Formula	Symmetry	Functional	Remark	Hole effective mass (harmonic mean over directions) [m0]
Au2SiTe3	No. 36	r2SCAN+D3(BJ)	-	0.702
Mg7Se2Te5	R3m	GGA-PBEsol	-	0.535
MgAs2O6	P-31m	DFT-LDA	-	2.836
AgI3Sn	No. 1	WC	doubtful	0.388
RbNa2H3	Immm	rSCAN	-	1.786
AcCs2LaSSe3	No. 6	GGA-PBEsol	doubtful	0.623
AlGaHgSeTe3	No. 1	optB86b-vdW	-	0.222
Br2F2K2Ni	No. 12	r²SCAN	doubtful	3.150